crystal  symmetry  system  theory  remark  electronic density of states near the Fermi level (within about 0.4 eV) [states/eV per atom]
CuCa₄  Pm-3m  neutral Caᵢ, 40-atom supercell  r2SCAN meta-GGA  doubtful: the cells may differ in a second way, such as a distortion that only some of them made, so their differences needn't come from the stated change  0.919
Al₃Pt₄La  R-3m  Sn_{Al} (8-fold site), site fraction 1/21  DFT (PBEsol)  -  0.312
A15 Cr₃Si  -  In_{Cr}, site fraction 1/24  rev-vdW-DF2  -  0.764
Al₃Mo₂V₂  R-3m  W_{Mo}, site fraction 1/8  r2SCAN+D3(BJ)+SOC  -  0.572